{"formula": "densified glassy SiO2", "case": "one CH4 molecule, bottleneck of one cell, ring = 9 Si + 9 O, d(bottleneck center–nearest atom) = 2.17 Å in the unperturbed host, guest–host d_min = 2.05 Å for H···O", "xc": "rev-vdW-DF2 on r2SCAN+rVV10 geometries", "remark": "not checked against measurements; the glass is a bond-switching model", "percolation barrier for permeation through the glass, measured from the free gas [eV]": 2.69, "bottleneck energy of the easiest diffusion path through the glass, relative to the most stable site [eV]": 2.46}
{"formula": "porous methylated silica glass (SiCOH) containing two CH3 groups per three Si (modeled by Si27C18O45H54)", "case": "one triplet O2 molecule, at the bottleneck in one periodic cell, closest contact 2.92 Å between O of the gas and H of the glass, opening centred 2.96 Å from the nearest atom of the undisturbed structure", "xc": "rev-vdW-DF2 on r2SCAN+rVV10 geometries", "remark": "not checked against measurements; the glass is a bond-switching model; the search can miss sites where the gas takes an electron or reacts; a lower path may be missing; the top is approximate, as no saddle converged", "percolation barrier for permeation through the glass, measured from the free gas [eV]": -0.10, "bottleneck energy of the easiest diffusion path through the glass, relative to the most stable site [eV]": 0.08}
{"formula": "a-SiN:H with 20 at.% H (Si44N62H26 model)", "case": "one CH4 molecule", "xc": "r2SCAN+rVV10", "remark": "not checked against measurements; the glass is a bond-switching model", "activation energy for permeation, from the gas phase to the top of the easiest path through the glass (median of 5 cells) [eV]": 3.77, "permeation barrier height ΔE‡ + ΔZPE (highest point of the easiest path through the glass minus the free gas, median of 5 cells) [eV]": 3.96, "median diffusion activation energy E_D (5 cells, maximum along the most favourable pathway through the glass, measured from the most stable site) [eV]": 3.38, "migration energy E_m including zero-point energy (highest point of the easiest path across the glass, relative to the most stable site, 5-cell median) [eV]": 3.44}